Sr10As4O3 (No. 139) by r2SCAN+rVV10 -> resistivity times mean free path along worst axis 120 ×10⁻¹⁶ Ω m²
Sc3AgZn8 (No. 156) by DFT-r2SCAN -> resistivity times mean free path along worst axis 26.3 ×10⁻¹⁶ Ω m²
Pd3Au13 (No. 38) by DFT-r2SCAN -> resistivity times mean free path along worst axis 12.3 ×10⁻¹⁶ Ω m²
LiCu2Sn (P63/mmc) by DFT-r2SCAN -> resistivity times mean free path along worst axis 13.9 ×10⁻¹⁶ Ω m²
La3AgGa2 (No. 123) by DFT-r2SCAN -> resistivity times mean free path along worst axis 30.5 ×10⁻¹⁶ Ω m²
Zr2Ni3Pt3 (No. 47) by DFT-r2SCAN -> resistivity times mean free path along worst axis 74.7 ×10⁻¹⁶ Ω m²
Ca2Ru2Ga (No. 71) by DFT-r2SCAN -> resistivity times mean free path along worst axis 63.2 ×10⁻¹⁶ Ω m²
MgNi2Cu3 (No. 191) by DFT-r2SCAN -> resistivity times mean free path along worst axis 13.6 ×10⁻¹⁶ Ω m²
LuNi4B (No. 191) by DFT-r2SCAN -> resistivity times mean free path along worst axis 23.0 ×10⁻¹⁶ Ω m²
V5WCr4 (P4/mmm) by DFT-r2SCAN -> resistivity times mean free path along worst axis 24.1 ×10⁻¹⁶ Ω m²
ScHf2Ni3 (P4/mmm) by DFT-r2SCAN -> resistivity times mean free path along worst axis 25.2 ×10⁻¹⁶ Ω m²
Ba6AsTe2Cl3 (No. 12) by r2SCAN+rVV10 -> resistivity times mean free path along worst axis 35.9 ×10⁻¹⁶ Ω m²
Sr5Pt2Ag2 (Cmce) by DFT-r2SCAN -> resistivity times mean free path along worst axis 45.8 ×10⁻¹⁶ Ω m²
Zr6RuBi2 (No. 189) by DFT-r2SCAN -> resistivity times mean free path along worst axis 39.3 ×10⁻¹⁶ Ω m²
BaRhZn (No. 187) by DFT-r2SCAN -> resistivity times mean free path along worst axis 53.1 ×10⁻¹⁶ Ω m²
FePd2Te2 (No. 72) by DFT-r2SCAN -> resistivity times mean free path along worst axis 158 ×10⁻¹⁶ Ω m², spin polarisation of current 47 %
La2RhPd (No. 38) by DFT-r2SCAN -> resistivity times mean free path along worst axis 19.0 ×10⁻¹⁶ Ω m²
Ba5Ga2Al3Pb (No. 187) by DFT-r2SCAN -> resistivity times mean free path along worst axis 78.6 ×10⁻¹⁶ Ω m²
BaLaMn2O6 (No. 123) by r2SCAN+U -> resistivity times mean free path along worst axis 31.6 ×10⁻¹⁶ Ω m², spin polarisation of current 100 %
SrMg5In6 (No. 65) by DFT-r2SCAN -> resistivity times mean free path along worst axis 13.6 ×10⁻¹⁶ Ω m²
SrRh4Zn8 (No. 139) by DFT-r2SCAN -> resistivity times mean free path along worst axis 25.7 ×10⁻¹⁶ Ω m²
GdZn3 (No. 63) by DFT-r2SCAN -> resistivity times mean free path along worst axis 15.8 ×10⁻¹⁶ Ω m², spin polarisation of current -14 %
KAg2IrBr8 (No. 2) by r2SCAN+rVV10 -> resistivity times mean free path along worst axis 229 ×10⁻¹⁶ Ω m²
Y3Al3Si2 (No. 63) by DFT-r2SCAN -> resistivity times mean free path along worst axis 26.8 ×10⁻¹⁶ Ω m²